{"formula": "tetragonal SnRuSrBaO₆", "sg": "I4̄", "xc": "r2SCAN", "remark": "doubtful: it includes the strain energy of another functional's geometry", "energy of mixing from Sr2RuSnO6 and Ba2RuSnO6 in the I4/m structure [meV/atom]": 7.002}